RhCu5 (P4/mmm, tetragonal) by DFT-HSE06 -> lowest optical phonon at the zone centre (negative if imaginary) 82.64 cm⁻¹
Pd3NiSi2 (P-4m2, tetragonal) by DFT-HSE06 -> lowest optical phonon at the zone centre (negative if imaginary) 102.7 cm⁻¹